Calculated properties

Compound	Space group	Case	Method	Result
LiCu3MnSe4	P-43m	-	PBEsol	electronic density of states near the Fermi level (within about 0.4 eV) 0.431 states/eV per atom; spin polarization near the Fermi level 84.36 %; maximum local spin moment 3.066 Bohr magnetons
YV6Sn6	P6/mmm	Ga_{Sn} (6-fold site), substitution level 1/18	LDA	electronic density of states near the Fermi level (within about 0.4 eV) 0.694 states/eV per atom
CaMgPd	Pnma	-	LDA	electronic density of states near the Fermi level (within about 0.4 eV) 0.416 states/eV per atom
YZn12	C2/m	Ga_{Zn} (site 3 of 3), substitution level 1/24	PBEsol	electronic density of states near the Fermi level (within about 0.4 eV) 0.212 states/eV per atom